Simulation summary

Formula	Space group	System	Theory	Remark	Result
alpha-quartz SiO2	P3221	P on Si's site, charge 0, spin 1/2, about C2 symmetry, nucleus: P with 4 O at 1.59 to 1.67 Å, part of the defect and with the most spin	PBEsol on HSE06 geometries	this charge is never the stable one	Voronoi spin population of the atom 0.502 electrons
diamond cubic Si	Fd-3m, cubic	defect pair of the vacancy and a S substitutional (VSi–SSi), charge +1, spin 1/2, about Cs symmetry, nucleus: Si with 4 Si at 2.35 to 2.36 Å, 3.81 Å from the atom with the most spin	PBEsol on HSE06 geometries	-	Voronoi spin population of the atom 0.035 electrons
3C-SiC	F-43m	vacancy of C next to a vacancy of C, 3C polytype, charge +1, spin 1/2, about Cs symmetry, nucleus: Si with 2 C at 2.02 Å and 3 Si at 2.38 to 2.63 Å, 2.63 Å from the atom with the most spin	r2SCAN on HSE06 geometries	-	Voronoi spin population of the atom 0.097 electrons
beta-Si3N4	P63/m	Si on N's site next to interstitial O, charge 0, spin 1/2, on the N site with 3 Si at a mean 1.74 Å, about C1 symmetry, nucleus: Si with 1 N at 2.07 Å and 1 Si at 2.27 Å, part of the defect and with the most spin	HSE06 hybrid DFT	this charge is never the stable one	Voronoi spin population of the atom 0.636 electrons; s-orbital spin population in the atom's PAW sphere 0.004 electrons; PAW-sphere p spin population of the atom 0.252 electrons; atomic d spin population ρd (PAW sphere) 0.004 electrons
m-HfO2	-	Hf self-interstitial (Hf_i), charge +3, spin 1/2, about C1 symmetry, nucleus: Hf with 7 O at 2.06 to 2.19 Å, 3.28 Å from the atom with the most spin	PBEsol on HSE06 geometries	-	Voronoi spin population of the atom 0.008 electrons